{"compound": "AuAl2", "space_group": "Fm-3m", "system": "P trapped at a vacancy of Al, P next to 4 Au and 6 Al", "method": "PBEsol on rescaled r2SCAN geometries", "remark": "not checked against measurements; the lowest interstitial has a host atom off its site, which may take a high barrier to reach; in the undisturbed crystal it would dissolve less, bind to vacancies more strongly and perhaps move faster", "interstitial P–vacancy binding energy without zero-point correction (positive = attractive) [eV]": 2.31, "trapping energy of interstitial phosphorus at the vacancy (positive if trapping is favourable, including r2SCAN zero-point energy) [eV]": 2.30}